First-principles data

InSiTe₃ in R3̄, #148, temperature: 600, bands: hse06, carriers: electrons, doping: 19 | phonons at Γ and the response to a field (r2SCAN+rVV10) | relative permittivity εr (static, AMSET input) 16.9 | effective polar phonon frequency in energy units 17 meV
hR24-WB₃, (112̄3) facet | DFT-r2SCAN | WF 4.87 eV
BiVO4 in R3m | DD-r2SCANH with spin-orbit coupling | excess of the smallest direct bandgap over the fundamental bandgap at the DD-r2SCANH level 0.26 eV
BiGaO4 in Cmmm, (010) surface | DFT-r2SCAN | γ_surf 0.69 J/m2